[DFT (r2SCAN)] HfNbNi6 (P-6m2): ρλ along the worst axis = 28.8 ×10⁻¹⁶ Ω m²
[r2SCAN+rVV10] tetragonal Sr2ScAg3Sb4 (P-4m2): ρλ along the worst axis = 273 ×10⁻¹⁶ Ω m²